First-principles data

compound  method  remark  result
amorphous (Ta2O5)0.352(TiO2)0.31(GeO2)0.282(Nb2O5)0.056  r²SCAN with HSE06's shift  a learned potential made the glass  calculated Tauc gap 4.40 eV; refractive index at 633 nm 2.053
amorphous (In2O3)0.493(SiO2)0.328(GeO2)0.179  r²SCAN with HSE06's shift  a learned potential made the glass  refractive index at 633 nm 1.919
amorphous (SiO2)0.631(BaO)0.214(Al2O3)0.07(ZrO2)0.086  r²SCAN with HSE06's shift  a learned potential made the glass  calculated Tauc gap 5.92 eV; refractive index at 633 nm 1.618
amorphous Si78B22 oxynitride with 11% N  r²SCAN with HSE06's shift  a learned potential made the glass  calculated Tauc gap 6.80 eV; refractive index at 633 nm 1.496
amorphous Si0.63Mg0.37O0.575N0.703  r²SCAN+rVV10  a learned potential made the glass  density 2.865 g/cm³; Young's modulus 153 GPa; mean coordination of the cations 4.23; mean bond length 1.858 Å; formation energy -1.92 eV/atom
amorphous (SnO2)0.658(Ga2O3)0.268(In2O3)0.074  r²SCAN  a learned potential made the glass  static dielectric constant 13.5
amorphous As41Sb18Te27.5Se13.5  a learned potential  -  density 5.283 g/cm³; number density 32.34 atoms/nm³; mean coordination 2.775
amorphous (B2O3)0.29(SiO2)0.387(ZrO2)0.323  r²SCAN with HSE06's shift  a learned potential made the glass  calculated Tauc gap 5.67 eV; refractive index at 633 nm 1.659
amorphous Ge38As19Se43  r²SCAN with HSE06's shift  a learned potential made the glass  refractive index at 1550 nm 3.373
amorphous Si39C35H16O10 at 2.355 g/cm³  r²SCAN with HSE06's shift  a learned potential made the glass; this method failed a lab check: refractive index  refractive index at 633 nm 2.197
amorphous (Al2O3)0.667(BaO)0.167(TiO2)0.167  r²SCAN+rVV10  a learned potential made the glass  density 3.576 g/cm³; Young's modulus 123 GPa; mean coordination of the cations 5.02; mean bond length 2.007 Å; formation energy -3.26 eV/atom
amorphous (ZnO)0.65(SnO2)0.35  r²SCAN  a learned potential made the glass  static dielectric constant 13.8
amorphous Ge26As5Sb13Se56  r²SCAN with HSE06's shift  a learned potential made the glass; this method failed a lab check: Tauc gap, between like materials  calculated Tauc gap 1.26 eV
amorphous Hf62Ba15Zr15Si8 oxide  r²SCAN+rVV10  a learned potential made the glass  density 7.426 g/cm³; Young's modulus 112 GPa; mean coordination of the cations 6.29; mean bond length 2.216 Å; formation energy -3.61 eV/atom
amorphous (Ta2O5)0.449(ZrO2)0.391(SiO2)0.087(BaO)0.072  r²SCAN+rVV10  a learned potential made the glass  density 6.658 g/cm³; Young's modulus 89.5 GPa; mean coordination of the cations 5.81; mean bond length 2.050 Å; formation energy -3.19 eV/atom
amorphous (Ta2O5)0.496(TiO2)0.425(Nb2O5)0.079  r²SCAN with HSE06's shift  a learned potential made the glass  calculated Tauc gap 4.23 eV; refractive index at 633 nm 2.177
amorphous Si49Se51  r²SCAN+rVV10  a learned potential made the glass  density 3.215 g/cm³; Young's modulus 30.0 GPa; mean coordination 2.98; mean bond length 2.318 Å; formation energy -0.242 eV/atom
amorphous Ge18Sb21Se61  r²SCAN with HSE06's shift  a learned potential made the glass  refractive index at 1550 nm 2.899
amorphous Ge5Te85Se10  r²SCAN+rVV10  a learned potential made the glass  density 5.582 g/cm³; Young's modulus 18.4 GPa; mean coordination 2.34; mean bond length 2.776 Å; formation energy 0.0993 eV/atom
amorphous Si33C11N28H28 (at.%, ρ = 2.725 g/cm³)  r²SCAN  a learned potential made the glass  static dielectric constant 8.55
amorphous (Ta2O5)0.515(SiO2)0.303(TeO2)0.182  r²SCAN+rVV10  a learned potential made the glass  density 6.170 g/cm³; Young's modulus 79.6 GPa; mean coordination of the cations 5.01; mean bond length 1.893 Å; formation energy -2.79 eV/atom
amorphous Hf51Ti35Zr14 oxide  r²SCAN  a learned potential made the glass  static dielectric constant 24.3
amorphous (TiO2)0.758(La2O3)0.193(Ta2O5)0.05  r²SCAN+rVV10  a learned potential made the glass  density 5.233 g/cm³; Young's modulus 99.8 GPa; mean coordination of the cations 6.27; mean bond length 2.174 Å; formation energy -3.48 eV/atom
amorphous (Ta2O5)0.57(Ga2O3)0.34(La2O3)0.09  r²SCAN+rVV10  a learned potential made the glass  density 6.644 g/cm³; Young's modulus 81.3 GPa; mean coordination of the cations 5.31; mean bond length 1.997 Å; formation energy -2.80 eV/atom
amorphous (SnO2)0.78(In2O3)0.13(ZnO)0.09  r²SCAN+rVV10  a learned potential made the glass  density 6.555 g/cm³; Young's modulus 118 GPa; mean coordination of the cations 5.66; mean bond length 2.079 Å; formation energy -1.74 eV/atom
amorphous As25Se44S24Te7  r²SCAN with HSE06's shift  a learned potential made the glass  refractive index at 1550 nm 2.748
amorphous La89Ti11 oxide  r²SCAN+rVV10  a learned potential made the glass  density 6.096 g/cm³; Young's modulus 84.9 GPa; mean coordination of the cations 6.41; mean bond length 2.421 Å; formation energy -3.66 eV/atom
amorphous (SiO2)0.776(Al2O3)0.093(SrO)0.131  r²SCAN with HSE06's shift  a learned potential made the glass  calculated Tauc gap 6.82 eV; refractive index at 633 nm 1.525
amorphous As19Sb21Te25Se35  r²SCAN+rVV10  a learned potential made the glass  density 5.241 g/cm³; Young's modulus 18.5 GPa; mean coordination 2.51; mean bond length 2.650 Å; formation energy -0.0416 eV/atom
amorphous Ge22Te78  r²SCAN+rVV10  a learned potential made the glass  Young's modulus 19.3 GPa; formation energy 0.0769 eV/atom
amorphous Ge27Si42Te5Se26  r²SCAN with HSE06's shift  a learned potential made the glass; this method failed a lab check: Tauc gap, between like materials  calculated Tauc gap 1.03 eV
amorphous (SnO2)0.542(Ga2O3)0.208(In2O3)0.181(SiO2)0.069  r²SCAN  a learned potential made the glass  static dielectric constant 13.8